First-principles data

PBEsol run on amorphous SiO2 surface carrying 4.1 × 10¹⁴ OH/cm², band of the antisymmetric Si-O stretch of O bonded to Mo and Si (one mode per cell) at the reacting site after the step O-H* + (O)2MoCl3* → (O)3MoCl2* + HCl (earlier: MoCl5 binds at O-H and loses Cl as HCl, then the grafted group loses Cl as HCl to another O-H), 1.5 nm² cell (remark: not checked against measurements; one small patch, and a learned potential made the glass; the product may have lower forms) finished: infrared intensity (per cell, field normal to the surface) = 1.7 km/mol
r2SCAN+rVV10 run on Si(100)-(2×1), with one NH2 and one H on each dimer, and every NH2 on the same side of the row, band of the rock of NH2 bonded to Si (4 modes per cell) at the reacting site before the step N-H* + MoO2Cl2 → N-MoO2Cl* + HCl, 1.2 nm² cell (remark: not checked against measurements) finished: infrared intensity (per cell, field normal to the surface) = 0.1 km/mol
PBEsol run on β-Si3N4(0001) (NH2: 6.0 nm⁻², NH: 6.0 nm⁻²), band of the symmetric Si-N stretch of NH bonded to two Si (mixed with the skeletal bend at Si bonded to C, N and two O; antisymmetric Si-O stretch of O bonded to C and Si; the higher in wavenumber of 2 such; one mode per cell) at the reacting site after the step N-H* + Si(nPr)(OMe)3 → N-Si(nPr)(OMe)2* + MeOH, 1.5 nm² cell (remark: not checked against measurements; the product may have lower forms; rough, from few k-points) finished: infrared intensity (per cell, summed over both in-plane directions) = 67 km/mol
r2SCAN+rVV10 run on clean (110) surface of molybdenum, band of the rock of CH3 bonded to N (the 2nd highest in wavenumber of 4 such; one mode per cell) at the reacting site after the step SiMe3(NMe2) → SiMe3* + NMe2*, 1.1 nm² cell (remark: not checked against measurements; the product may have lower forms) finished: infrared intensity (per cell, field normal to the surface) = 0.0 km/mol